Calculated properties

Task: estimate the r²SCAN result for a substitutional Ga impurity at the Si site (Ga_{Si}) in TiTaSi2 (titanium tantalum silicide) (space group P-6m2) (1-in-18 replacement).
Answer: average DOS within approximately ±0.4 eV of the Fermi level 0.461 states/eV per atom

Task: estimate the GGA-PBEsol result for platinum (space group Fm-3m).
Answer: average DOS within approximately ±0.4 eV of the Fermi level 1.525 states/eV per atom

Task: estimate the GGA-PBEsol result for a substitutional B impurity at the C site (B_{C}) (site 2 of 2) in Si2CGe (space group P3m1) (12.5% B-doped).
Answer: average DOS within approximately ±0.4 eV of the Fermi level 0.152 states/eV per atom

Task: estimate the GGA-PBE result for a neutral Ga vacancy (V_{Ga}) (8-fold site) in intermetallic Li4PtPdGa2 (space group R3m) (periodic cell with 32 atoms).
Answer: average DOS within approximately ±0.4 eV of the Fermi level 0.353 states/eV per atom

Q: What does GGA-PBEsol give for a substitutional Mn impurity at the W site (Mn_{W}) in TiWN2 (titanium tungsten nitride) (space group P-6m2) (1-in-9 replacement)?
A: The average DOS within approximately ±0.4 eV of the Fermi level is 0.321 states/eV per atom, the spin polarization P close to the Fermi level is 19.58 %, the total spin moment ms of the cell is 2.078 Bohr magnetons and the maximum site-projected spin moment is 2.342 Bohr magnetons.

Q: What does r²SCAN give for Sb substituting for Ge (5-fold site) in LaIrGe3 (space group I4mm) (1 in 15)?
A: The average DOS within approximately ±0.4 eV of the Fermi level is 0.308 states/eV per atom.

Task: estimate the GGA-PBE result for a substitutional S impurity at the N site (S_{N}) (next to 3 Mo and 3 Nb) in Nb2MoN3 (niobium molybdenum nitride) (space group P-6m2) (1-in-12 replacement).
Answer: average DOS within approximately ±0.4 eV of the Fermi level 0.339 states/eV per atom

Task: estimate the GGA-PBEsol result for WMoSi4 (space group P-1).
Answer: average DOS within approximately ±0.4 eV of the Fermi level 0.124 states/eV per atom

Task: estimate the optB86b-vdW result for a neutral Li interstitial in SnSiGe2 (space group P3m1) (36-atom cell).
Answer: average DOS within approximately ±0.4 eV of the Fermi level 0.137 states/eV per atom

Q: What does GGA-PBE give for a neutral Zr vacancy (V_{Zr}) (site 1 of 2) in HfZr2TiN4 (hafnium zirconium titanium nitride) (space group Pmm2) (periodic cell with 32 atoms)?
A: The average DOS within approximately ±0.4 eV of the Fermi level is 0.312 states/eV per atom.

Q: What does r²SCAN give for B2 ZrCu?
A: The average DOS within approximately ±0.4 eV of the Fermi level is 1.100 states/eV per atom.

Task: estimate the GGA-PBEsol result for Zr2TiN3 (space group P-3m1).
Answer: average DOS within approximately ±0.4 eV of the Fermi level 0.357 states/eV per atom